When O at the asymmetric 35.4° grain boundary (1 -4 1)/(-11 -4 5) (Σ27) in bcc Mo (lowest arrangement found, 1.58 solute atoms per nm²) is calculated with PBEsol + Landauer transport (remark: the same calculation in r2SCAN missed its lab check on pure metals' clean boundaries; the solute changed the boundary's structure), the increase in resistance-area product over the clean boundary is 0.103 fΩ m², the RA product is 1.01 fΩ m², the mean reflection coefficient for electrons arriving from the (1 -4 1) grain is 56.3 %, the mean reflection coefficient for electrons arriving from the (-11 -4 5) grain is 55.7 % and the Landauer–Büttiker conductance per unit area is 0.5538 ×10¹⁵ S/m².

We ran PBEsol + Landauer transport on S at the (221)[1-10] Σ9 STGB of fcc Rh (interstitial, 1.15 solute atoms per nm²) (remark: the same calculation in r2SCAN missed its lab check on pure metals' clean boundaries; may not be converged) and found that its increase in resistance-area product over the clean boundary is 0.034 fΩ m², its RA product is 0.442 fΩ m², its average electron reflection coefficient is 49.8 % and its Landauer–Büttiker conductance per unit area is 1.128 ×10¹⁵ S/m².

When O_i at the asymmetric 22° GB (10 -9 -1 7)/(5 -11 6 7), hcp Ru (site ranked 1 of 136 from the most stable by a learned potential, 0.84 solute atoms per nm²) is calculated with LAK + Landauer transport (remark: the same calculation in r2SCAN missed its lab check on pure metals' clean boundaries), the increase in resistance-area product over the clean boundary is 0.041 fΩ m², the RA product is 0.705 fΩ m², the mean reflection coefficient for electrons arriving from the (10 -9 -1 7) grain is 52.3 %, the mean reflection coefficient for electrons arriving from the (5 -11 6 7) grain is 53.4 % and the Landauer–Büttiker conductance per unit area is 0.7503 ×10¹⁵ S/m².

We ran r2SCAN + Landauer transport on Al substituting for Co at the Σ11 (113)[1-10] symmetric tilt grain boundary in fluorite CoSi2 (1.07 solute atoms per nm²) (remark: this method missed its lab check on pure metals' clean boundaries; may not be converged) and found that its increase in resistance-area product over the clean boundary is 0.35 fΩ m², its RA product is 2.33 fΩ m², its average electron reflection coefficient is 65.2 % and its Landauer–Büttiker conductance per unit area is 0.2792 ×10¹⁵ S/m².